First-principles data

RPBE ΔSCF on r²SCAN+rVV10 geometries run on bare Mo(110), surface Mo atom (bonded to H and 10 Mo; level with the adsorbate-free surface's top heavy atom; one of 4 alike) beside reacted H2S (split into S (on Mo) and 2 × H (on Mo)), coverage 0.89 per nm² (remark: other products may be lower) finished: core-level Mo 3d5/2 binding energy (from the Fermi level, calibrated to one measured line) = 227.73 eV, core-level Mo 3d5/2 binding-energy shift (relative to the substrate's own line) = -0.17 eV